First-principles data

InSc2LuN4 (P2/m); MACE-MPA-0 (machine-learned potential) (remark: without LO-TO splitting); maximum zone-center phonon frequency (no LO-TO splitting) 596 cm^-1
InAuGeSe2S2 (C2); BLYP; calculated bandgap 0.77 eV
Co3Ti5 (P4/mmm), 12 GPa; r²SCAN; near-Fermi-level density of states (DOS, window half-width ≈ 0.2 eV) 0.677 states/eV per atom; spin polarisation of the electronic states near the Fermi level 23.51 %; largest local spin magnetic moment μ_spin 1.161 μB
Fe6NO (R-3); vdW-DF-cx; magnetization M 1.48 μ_B/atom
AuAg3Sb4Te4 (P-1), P-1 ordering, 50% unlike pairs; optB88-vdW; calculated bandgap 0.00 eV
SnSc8Si3N2 (Amm2); r²SCAN; near-Fermi-level density of states (DOS, window half-width ≈ 0.4 eV) 0.645 states/eV per atom
Cd3STe2 (Imm2); LDA; electron effective mass 0.05 m0
Co3CuNi4 (P4/mmm), on the lattice of Co3CuAl4; PBEsol; near-Fermi-level density of states (DOS, window half-width ≈ 0.2 eV) 1.688 states/eV per atom; spin polarisation of the electronic states near the Fermi level -81.70 %; largest local spin magnetic moment μ_spin 1.805 μB